Computed values

The (011) surface of wittichenite (BiCu3S3) (terminated by S over Cu and S, from the bulk band edges) was studied in HSE06, where its electron affinity equals 3.97 eV.
The (010) surface of Ni(VO)2(PO4)2 (P21/c) (ending in O over V, from the bulk band edges) was studied in r2SCAN+U, where its electron affinity equals 6.24 eV.
Within HSE06, the (01-15) surface of Rb3Au3Sb2 (R-3m) (terminated by half a plane of Au over Sb, from the bulk band edges) is found to have an electron affinity of 2.12 eV.
Within r2SCAN+rVV10, the (001) surface of orthorhombic CsPbBr3 (terminated by half a plane of Br over Pb, from the bulk band edges) is found to have an electron affinity of 3.35 eV.
The (001) surface of BeCdGe2P4 (I-4) (ending in half a plane of P over BeGe, from the bulk band edges) was studied in r2SCAN, where its electron affinity equals 4.43 eV.
The (11-1) surface of CuZn3O(PO4)2 (C2/m) (terminated by O over O (out of ZnO), Zn (out of ZnO) and P, from the bulk band edges) was studied in r2SCAN, where its electron affinity equals 5.49 eV.
Within r2SCAN, the (110) surface of SrSi6N8 (Imm2) (terminated by half a plane of Sr over N, from the bulk band edges) is found to have an electron affinity of 0.93 eV.
The (112) surface of powellite (CaMoO4) (terminated by O over O, from the bulk band edges) was studied in r2SCAN, where its electron affinity equals 3.96 eV.
Within r2SCAN, the (010) surface of Ag2TeS3 (Cc) (ending in S over Ag and S, from the bulk band edges) is found to have an electron affinity of 3.92 eV.
The (011) surface of Zn3(HPO4)(SeO3)2·H2O (P-1) (terminated by ZnHSe over O, from the bulk band edges) was studied in r2SCAN, where its electron affinity equals 2.05 eV.
The (110) surface of Cu3PSe4 (I-42m) (terminated by CuPSe2 over Se, from the bulk band edges) was studied in r2SCAN, where its electron affinity equals 5.33 eV.
Within r2SCAN, the (113) surface of LaFeAsO (P4/nmm) (terminated by half a plane of Fe2As2 over La, 2 O, La, Fe2As2 and La, from the bulk band edges) is found to have an electron affinity of 3.13 eV.
Within r2SCAN, the (001) surface of Li2O (Pnma) (ending in Li over O, from the bulk band edges) is found to have an electron affinity of -2.67 eV.
The (110) surface of BiCrO4F (C2/m) (ending in half a plane of O over half a plane of O and Cr, from the bulk band edges) was studied in HSE06, where its electron affinity equals 5.73 eV.
The (001) surface of RuGa2 (Fddd) (terminated by RuGa2 over RuGa2, from the bulk band edges) was studied in HSE06, where its electron affinity equals 3.43 eV.
Within r2SCAN, the (001) surface of SiO2 (Cc) (terminated by half a plane of O over Si, O and O, from the bulk band edges) is found to have an electron affinity of 4.19 eV. In experiments on SiO2 (amorphous), the electron affinity is 0.9 eV (298 K).
Within r2SCAN, the (01-12) surface of delafossite CuTaN2 (R-3m) (terminated by N over CuTa, from the bulk band edges) is found to have an electron affinity of 4.29 eV.
Within HSE06, the (101) surface of HfTi2Pt4Sb4 (I-42m) (terminated by half a plane of Sb over Pt, from the bulk band edges) is found to have an electron affinity of 3.47 eV.
The (110) surface of Ba3BiRuIrO9 (Cc) (terminated by BaBi0.5 (out of Ba2Bi2) over O and 2 O, from the bulk band edges) was studied in HSE06, where its electron affinity equals 2.28 eV.
Within HSE06, the (10-17) surface of ilmenite-type ZnTiO3 (R-3) (terminated by O over Zn, O and Ti2O2, from the bulk band edges) is found to have an electron affinity of 3.36 eV.
Within HSE06, the (100) surface of CsC2O2 (C2/m) (ending in Cs over 2 O, from the bulk band edges) is found to have an electron affinity of 0.38 eV.
The (110) surface of Ba3Sc(CO3)F7 (Cmcm) (terminated by Ba over 3 F, from the bulk band edges) was studied in HSE06, where its electron affinity equals -0.54 eV.
Within r2SCAN, the (010) surface of Cu2CdGeSe3S (Cm) (terminated by CdGeSeS over CuSe, from the bulk band edges) is found to have an electron affinity of 4.95 eV.
Within HSE06, the (100) surface of BaV3O8 (P21/m) (ending in 2 O over O, from the bulk band edges) is found to have an electron affinity of 5.24 eV.